[r²SCAN ΔSCF on r²SCAN+rVV10 geometries] chlorinated α-Al2O3(0001), with 5.1 terminal Cl and 5.1 bridging OH per nm², surface Al atom (bonded to 3 O and Cl; 2.1 Å below the surface's top heavy atom; one of 7 alike) (remark: its lab check passed, but had no case like this; its calibration, in a metal, may not carry over): core-level Al 2p3/2 binding energy (from the vacuum level, calibrated to one measured line) = 81.21 eV
[r²SCAN ΔSCF on r²SCAN+rVV10 geometries] pristine NiAl(110), surface Al atom (bonded to 6 Ni and 4 Al, and to Cl of the adsorbate; 0.1 Å above the adsorbate-free surface's top heavy atom; one of 2 alike) beside intact adsorbed BCl3, at a coverage of 1.08/nm² (remark: its lab check passed, but had no case like this; its calibration, in a metal, may not carry over): core-level Al 2p3/2 binding energy (from the Fermi level, calibrated to one measured line) = 72.90 eV
[PBEsol ΔSCF on r²SCAN+rVV10 geometries] gaseous tris(dimethylamido)aluminium (Al(NMe2)3), Al atom (bonded to 3 N), molecule in vacuo (remark: its lab check passed, but lacked some of these elements; its calibration, in a metal, may not carry over): core-level Al 2p3/2 binding energy (from the vacuum level, calibrated to one measured line) = 78.56 eV
[PBEsol ΔSCF on r²SCAN+rVV10 geometries] pristine AlN(10-10), surface Al atom (bonded to 3 N, and to O of the adsorbate; 0.1 Å above the adsorbate-free surface's top heavy atom) beside reacted iPrOH (split into C3H7O (on Al) and H (on N)), at a coverage of 1.08/nm² (remark: its lab check passed, but had no case like this; its calibration, in a metal, may not carry over; other products may be lower): core-level Al 2p3/2 binding energy (from the vacuum level of the adsorbate-free surface, calibrated to one measured line) = 77.80 eV
[r²SCAN ΔSCF on r²SCAN+rVV10 geometries] bare Al(111), surface Al atom (bonded to 9 Al, and to Mo of the adsorbate; 0.1 Å below the adsorbate-free surface's top heavy atom; one of 3 alike) beside the adsorbed product of the step MoO2Cl2 → MoOCl2* + O*, coverage 0.91 per nm² (remark: its lab check passed, but had no case like this; the product may have lower forms): core-level Al 2p3/2 binding energy (from the Fermi level, calibrated to one measured line) = 72.45 eV, core-level Al 2p3/2 binding-energy shift (relative to the substrate's own line) = -0.20 eV, initial-state part of the Al 2p3/2 shift (relative to the substrate's own line) = -0.23 eV, final-state (screening) part of the Al 2p3/2 shift (relative to the substrate's own line) = 0.03 eV
[PBEsol ΔSCF on r²SCAN+rVV10 geometries] fluorinated MgO(111), with 13.1 bridging F per nm², Al atom (bonded to 3 Cl, and to F of the surface) of intact adsorbed AlCl3, coverage 1.09 per nm² (remark: its lab check passed, but had no case like this; its calibration, in a metal, may not carry over): core-level Al 2p3/2 binding energy (from the vacuum level of the adsorbate-free surface, calibrated to one measured line) = 80.52 eV
[r²SCAN ΔSCF on r²SCAN+rVV10 geometries] pristine RuAl(110), surface Al atom (bonded to 6 Ru and 2 Al, and to N and Si of the adsorbate; 0.2 Å above the adsorbate-free surface's top heavy atom) beside reacted SiH3(NMe2) (split into C2H7NSi (on Al and Ru) and 2 × H (on Ru)), at a coverage of 1.00/nm² (remark: its lab check passed, but had no case like this; its calibration, in a metal, may not carry over; other products may be lower): core-level Al 2p3/2 binding energy (from the Fermi level, calibrated to one measured line) = 72.26 eV
[RPBE ΔSCF on r²SCAN+rVV10 geometries] O-covered Ir(111) (0.25 ML, fcc sites, 2×2), Al atom (bonded to 3 Cl, and to O of the surface) of intact adsorbed AlCl3, at a coverage of 0.98/nm² (remark: its lab check passed, but had no case like this; its calibration, in a metal, may not carry over): core-level Al 2p3/2 binding energy (from the Fermi level, calibrated to one measured line) = 74.07 eV
[HSE06 ΔSCF on r²SCAN+rVV10 geometries] hydroxylated α-cristobalite SiO₂(101) (single silanols, 4.9 OH/nm²), Al atom (in C2H6Al; bonded to 2 C, and to O of the surface) of the adsorbed product of the step O-SiMe3* + Al2Me6 → O-Al2Me5* + SiMe4 (earlier: SiMe3(NMe2) binds at O-H and loses NMe2 as HNMe2), at a coverage of 0.61/nm² (remark: its lab check passed, but had no case like this; its calibration, in a metal, may not carry over; the product may have lower forms): core-level Al 2p3/2 binding energy (from the vacuum level of the adsorbate-free surface, calibrated to one measured line) = 78.88 eV
[r²SCAN ΔSCF on r²SCAN+rVV10 geometries] dimerized Si(100) (2×1) with a monolayer of H, one on each dimer atom, Al atom (in C4H10AlO; bonded to O and C, and to Si of the surface) of the adsorbed product of the step Si-H* + AlMe2(OiPr) → Si-AlMe(OiPr)* + CH4, at a coverage of 0.85/nm² (remark: its lab check passed, but had no case like this; its calibration, in a metal, may not carry over; the product may have lower forms): core-level Al 2p3/2 binding energy (from the vacuum level of the adsorbate-free surface, calibrated to one measured line) = 78.16 eV
[r²SCAN ΔSCF on r²SCAN+rVV10 geometries] bare Rh(111), Al atom (in AlCl2; bonded to 2 Cl, and to 3 Rh of the surface) of reacted AlCl3 (split into AlCl2 (on Rh) and Cl (on Rh)), coverage 1.01 per nm² (remark: its lab check passed, but had no case like this; its calibration, in a metal, may not carry over; other products may be lower): core-level Al 2p3/2 binding energy (from the Fermi level, calibrated to one measured line) = 73.23 eV
[r²SCAN ΔSCF on r²SCAN+rVV10 geometries] OH-terminated amorphous InGaZnO₄ (6.9 OH nm⁻²), Al atom (bonded to 3 C, and to O of the surface) of intact adsorbed AlMe3, at a coverage of 0.86/nm² (remark: its lab check passed, but had no case like this; one small patch, and a learned potential made the glass; the surface is metastable, as it has a lower form; its calibration, in a metal, may not carry over; at best metastable, as a reacted form is lower): core-level Al 2p3/2 binding energy (from the vacuum level of the adsorbate-free surface, calibrated to one measured line) = 77.00 eV